First-principles data

## CoInGa2 (space group Cmcm)
r²SCAN results
L* value: 80
a*: 0.00
b* value: -1
chroma (C*_ab): 1

## Ni5SiSb (space group P4/mmm)
r²SCAN results
spectral reflectance R(λ) at 450 nm: 47 %
spectral reflectance R(λ) at 550 nm: 53 %
spectral reflectance R(λ) at 633 nm: 60 %
spectral reflectance R(λ) at 650 nm: 61 %

## InAg4 (space group I4/m)
r²SCAN results
C16: -14.9 GPa

## ZnCo (space group P4/mmm)
r²SCAN results
unscreened free-carrier plasma energy ħω_p: 3.78 eV
lowest principal unscreened plasma frequency: 3.41 eV
energy of the lowest-lying plasmon: 15.05 eV
LSPR quality factor −ε′/ε″ (λ = 633 nm): 0.26
solar absorptivity of the opaque material: 40 %
visible light transmittance of a 10 nm film: 27 %

## FeNi8Ge2 (space group Immm)
r²SCAN results
magnetic moment per atom: 0.00 Bohr magnetons per atom

## V2Pd9Al (space group P4/mmm)
r²SCAN results
V-site V_zz: -1.92 ×10²¹ V/m²
asymmetry parameter of the electric field gradient at V: 0.00
magnitude of C_Q(V): 2.41 MHz
highest V NQR frequency: 0.517 MHz
Al-site V_zz: 0.10 ×10²¹ V/m²
asymmetry parameter of the electric field gradient at Al: 0.00

## Ga2Fe7Y3 (space group R-3m)
r²SCAN results
Ga local moment: -0.13 Bohr magnetons

## Zn12Sc (space group I4/mmm)
r²SCAN results
imaginary part of the dielectric constant due to interband transitions at 3 eV: 24
imaginary part of the dielectric constant due to interband transitions at 5 eV: 4.0

## U2LaNa3S6 (space group C2/m)
HSE results
calculated direct gap E_g^dir: 0.77 eV

## spinel Cr2CuTe4
r2SCAN+rVV10 results
remark: metallic, and in good metals electrons carry most of the heat
electronic thermal conductivity at 300 K from the Wiedemann–Franz law (PBEsol): 12 W m-1 K-1
K/μ: 2.87
speed of longitudinal sound waves: 3.83 km s⁻¹
speed of sound (transverse waves): 1.87 km s⁻¹
Debye velocity: 2.10 km s⁻¹
θ_D: 214 K
κ_ph,min: 0.50 W m-1 K-1

## MoTiSr2O6 (space group P21/c)
r2SCAN+U results
Sr-site V_zz: -1.81 ×10²¹ V/m²
asymmetry parameter of the electric field gradient at Sr: 0.23
magnitude of C_Q(Sr): 13.4 MHz
highest Sr NQR frequency: 2.22 MHz
Ti-site V_zz: -3.15 ×10²¹ V/m²
asymmetry parameter of the electric field gradient at Ti: 0.34

## MgRbBrCl2 (space group P4/mmm)
r2SCAN+rVV10 results
Rb-site V_zz: 0.94 ×10²¹ V/m²
asymmetry parameter of the electric field gradient at Rb: 0.00
magnitude of C_Q(Rb): 3.04 MHz
highest Rb NQR frequency: 1.52 MHz
Mg-site V_zz: 0.51 ×10²¹ V/m²
asymmetry parameter of the electric field gradient at Mg: 0.00